Computed values

silicon, Cr_Si center, neutral, 2 unpaired electrons, 1e20 defects/cm³; PBEsol (partly with r²SCAN force constants) + T-matrix and Boltzmann transport (remark: the same calculation in r2SCAN missed its lab check; leaves out scattering by the defect's spin or reorientation; from a small supercell, whose images affect the defect strongly); phonon thermal conductivity k_ph at 300 K for a Casimir length of 20 nm: 11.2 W/m·K; phonon thermal conductivity k_ph at 300 K for a Casimir length of 100 nm: 20.5 W/m·K; phonon thermal conductivity k_ph at 300 K for a Casimir length of 1000 nm: 33.7 W/m·K
low-density a-InGaZnO4 model with ρ = 5.53 g·cm⁻³, O atom (bonded to 2 In and 1 Zn; to 3 In without the defect; 2.87 Å from the defect) at an O vacancy holding one H (charge -1; as H on metal; the missing O was bonded to 3 In and 1 Ga; nearest metals Ga at 1.9 Å, In at 2.6 Å, In at 2.7 Å, In at 3.1 Å and Ga at 3.2 Å); HSE06 on r²SCAN geometries (remark: such values missed their lab check; a learned potential made the glass; metals trap two of the electrons, and in HSE06 such forms are almost never as stable as charge +1; includes a lasting rearrangement of the glass); electric quadrupole coupling constant C_Q of the O-17 nucleus: 2.81 MHz